DFT results

Within ωB97X-D3(BJ), gaseous Sn(OtBu)4⁺ (doublet, rearranged, cation of: tetrakis(tert-butoxo)tin) is found to have a shortest tin–oxygen distance of 1.907 Å.
Within ωB97X-D3(BJ), gaseous Sn(OtBu)2⁺ (doublet, cation of: bis(tert-butoxo)tin) is found to have a shortest distance from the central tin atom to a ligand oxygen atom of 1.927 Å, a longest Sn–O distance from the central atom to a ligand of 2.234 Å and an O–Sn–O valence angle of 85 degrees.
Within ωB97X-D3(BJ), gaseous Sn(dmamp)2 (name: bis(1-dimethylamino-2-methyl-2-propoxo)tin) is found to have a shortest distance from the central tin atom to a ligand oxygen atom of 2.034 Å, a longest Sn–O distance from the central atom to a ligand of 2.051 Å, a shortest distance from the central tin atom to a ligand nitrogen atom of 2.426 Å, a longest Sn–N distance from the central atom to a ligand of 2.542 Å, a N–Sn–N valence angle of 145 degrees and a minimum bond angle θ(N–Sn–O) of 74 degrees.
Within ωB97X-D3(BJ), gaseous SnO(OH)2⁺ (doublet, cation of: dihydroxooxotin) is found to have a shortest distance from the central tin atom to a ligand oxygen atom of 1.886 Å, a longest Sn–O distance from the central atom to a ligand of 1.932 Å, a smallest oxygen–tin–oxygen angle of 117 degrees and a ∠(O–Sn–O)_max of 123 degrees.